When H2 adsorbed on a full inhibitor layer of butylphosphonic acid (bound by BuPO3H2 + OH* → PC4H10O3* + H2O; 0.7 per nm²) on methyl-functionalized amorphous SiO₂ (model of SiOCH) with 2.8 Si-CH₃/nm² and 1.4 OH/nm² (surface cell area 1.45 nm², p = 10 Pa) is calculated with transition-state theory on rev-vdW-DF2//r²SCAN+rVV10 (remark: r2SCAN+rVV10 missed its lab check on layers' densities and losses; one patch of a glass that a learned potential made; the slab may have a lower form), the log10 of the equilibrium fractional coverage by the intact molecule, ignoring reactions (250 °C) is -8.1.
When an O atom (neighbours Ga at 1.93 Å (which has 4 O), Zn at 1.96 Å (3 O), In at 2.13 Å (5 O), In at 2.48 Å (5 O); 2.03 Å from the defect) at an O vacancy (charge +2; the missing O was bonded to 2 In and 1 Zn; nearest metals In at 1.9 Å, In at 2.3 Å, Zn at 2.4 Å, Ga at 3.4 Å and Ga at 3.5 Å) in a-InGaZnO₄ is calculated with r²SCAN with a full core hole (remark: such values missed their lab check; a learned potential made the glass; includes a lasting rearrangement of the glass), the shift of the onset of the O K-edge absorption (relative to the same atom without the defect) is 0.18 eV and the shift of the centroid of the O K-edge absorption (relative to the same atom without the defect) is -0.25 eV.
We ran hybrid DFT (HSE06) on an oxygen divacancy (V(O)–V(O)) in ferroelectric orthorhombic hafnium oxide (charge -1, spin 1/2, on the O site with 4 Hf at a mean 2.18 Å and the O site with 4 Hf at a mean 2.18 Å, about C1 symmetry, nucleus: Hf with 6 O at 2.06 to 2.22 Å, 3.4 Å from the atom with the most spin) (remark: this charge is never the stable one; the electron may be partly the host's own) and found that its net spin on the atom (in its Voronoi cell) is 0.043 electrons, its net p spin on the atom (in its PAW sphere) is 0.001 electrons and its net d spin on the atom (in its PAW sphere) is 0.029 electrons.
We ran transition-state theory on r²SCAN+rVV10 on the reaction SiH3(nBu) → SiH2(nBu)* + H* (SiH3(nBu) = butylsilane) on bare Ru(0001) (1.01 nm² cell, gas at 10 Pa) (remark: this method missed its lab check on sticking probabilities; an upper limit; no saddle was found; other bonds change too) and found that its log10 of the net rate per site in s⁻¹, ignoring competing reactions (150 °C) is 4.4, its log10 of the net rate per site in s⁻¹, ignoring competing reactions (250 °C) is 4.4, its log10 of the net rate per site in s⁻¹, ignoring competing reactions (350 °C) is 4.4 and its log10 of the net rate per site in s⁻¹, ignoring competing reactions (450 °C) is 4.3.